## hafnium nitride iodide, sulfur atom occupying an iodine lattice site in a sheet, 1 out of 8
DFT (PBE) results
remark: doubtful
electron work function: 5.19 eV

## orthorhombic NiGe (Pnma), (001) surface, 8.6 Å film
DFT (LDA) results
electron work function: 4.59 eV

## CoNiB2 (C2/m), (100) face, 7.2 Å thick film
PW91 results
electron work function: 4.78 eV

## AlPb (C2/m), (100) face, 21.1 Å thick film
BLYP results
electron work function: 3.28 eV